Computed values

SiH3SiH2SiH2 adsorbed on Si-terminated Mo3Si(110) precovered with 7.4 Br per nm², 1.35 nm² cell / rev-vdW-DF2 / nearest-neighbor distance from adsorbate Si to surface Si 2.32 Å / minimum adsorbate–surface Si–Mo distance 2.86 Å / minimum adsorbate–surface H–Mo distance 1.93 Å / largest Si-H bond length inside the adsorbate 1.62 Å / Si–Si bond length in the adsorbate 2.35 Å
SiH3SiH2SiH2 adsorbed on Si-terminated TaSi2(10-12) precovered with 7.9 Br per nm², 1.53 nm² cell / rev-vdW-DF2 (remark: the surface itself rearranges; the layer rearranges into a higher form than its reference, and a lower one may exist; the layer has a lower arrangement that the search missed; may include a further rebuilding of the surface) / nearest-neighbor distance from adsorbate Si to surface Si 2.30 Å / minimum adsorbate–surface Si–Ta distance 2.92 Å / minimum adsorbate–surface H–Ta distance 2.00 Å / largest Si-H bond length inside the adsorbate 1.61 Å / Si–Si bond length in the adsorbate 2.35 Å
atomic Si adsorbed on Si-terminated IrSi(011) (axes b < a < c) precovered with 12.7 Si per nm², A = 1.57 nm² / rev-vdW-DF2 (remark: the surface itself rearranges) / nearest-neighbor distance from adsorbate Si to surface Si 2.35 Å
adsorbed SiH3SiH2 on the Si-terminated tetragonal-phase WSi2(112) slab with a preadsorbed CO coverage of 9.6 nm⁻², A = 1.24 nm² / rev-vdW-DF2 (remark: the surface itself rearranges; the layer rearranges into a lower form than its reference; an adsorbed state may be short-lived; the layer has a lower arrangement that the search missed; the search may have missed a lower arrangement of the layer; may include a further rebuilding of the surface; the layer is metastable) / nearest-neighbor distance from adsorbate Si to surface Si 2.38 Å / largest Si-H bond length inside the adsorbate 1.50 Å / Si–Si bond length in the adsorbate 2.36 Å